DFT results

| formula | system | functional | remark | transition-state enthalpy at 298 K (relative to the separated reactants, singlet path, step 2 of 2) [kJ/mol] |
|---|---|---|---|---|
| the gas-phase reaction HfCp2Cl2 + HOSiH2OSiH2OH → Hf(OSiH2OSiH2OH)CpCl2 + CpH | path: direct proton transfer from the second OH; second reactant: a molecular model of a pair of neighbouring silanols; surface modeled: silica | ωB97M-V//ωB97X-D3(BJ) | not checked against measurements; part of the path wasn't followed, so the barrier may be higher; a far lower saddle may exist | 17.0 |